Calculated properties

We ran r2SCAN+SOC on electron carriers in trigonal LaHfTaO$_{6}$ (P$\bar{3}$1c, #163) and found that its S at carrier concentration 1e+18 cm⁻³ and T = 900 K is -843 μV K⁻¹, its S at carrier concentration 1e+19 cm⁻³ and T = 900 K is -645 μV K⁻¹, its S at carrier concentration 1e+20 cm⁻³ and T = 900 K is -446 μV K⁻¹ and its S at carrier concentration 1e+21 cm⁻³ and T = 900 K is -248 μV K⁻¹.
We ran r2SCAN+SOC on free holes in orthorhombic TiSnO$_{4}$ (Cmmm, #65) and found that its S at carrier concentration 1e+18 cm⁻³ and T = 900 K is 711 μV K⁻¹, its S at carrier concentration 1e+19 cm⁻³ and T = 900 K is 513 μV K⁻¹, its S at carrier concentration 1e+20 cm⁻³ and T = 900 K is 318 μV K⁻¹ and its S at carrier concentration 1e+21 cm⁻³ and T = 900 K is 143 μV K⁻¹.
We ran HSE06+SOC on electron carriers in monoclinic ordered Cd$_{0.5}$Zn$_{0.5}$Te$_{0.75}$Se$_{0.25}$ (C2, #5) and found that its S at carrier concentration 1e+18 cm⁻³ and T = 900 K is -365 μV K⁻¹, its S at carrier concentration 1e+19 cm⁻³ and T = 900 K is -182 μV K⁻¹ and its S at carrier concentration 1e+20 cm⁻³ and T = 900 K is -67 μV K⁻¹.
When free holes in monoclinic BiSiF$_{7}$ (P2$_{1}$, #4) is calculated with r2SCAN+SOC, the S at carrier concentration 1e+18 cm⁻³ and T = 900 K is 752 μV K⁻¹, the S at carrier concentration 1e+19 cm⁻³ and T = 900 K is 554 μV K⁻¹, the S at carrier concentration 1e+20 cm⁻³ and T = 900 K is 355 μV K⁻¹ and the S at carrier concentration 1e+21 cm⁻³ and T = 900 K is 158 μV K⁻¹.